DFT results

Ba5O4 (I4/m, no. 87) was studied in DFT (r2SCAN), where its magnetic moment equals 0.0 μB per atom.
Within DFT (r2SCAN), LN-type zinc metastannate is found to have a magnetic moment of 0.0 μB per atom.
Within r²SCAN+rVV10, rock-salt lanthanum antimonide is found to have a magnetic moment of 0.0 μB per atom.
SrCa2F6 (I4/mmm) was studied in DFT (r2SCAN), where its magnetic moment equals 0.0 μB per atom.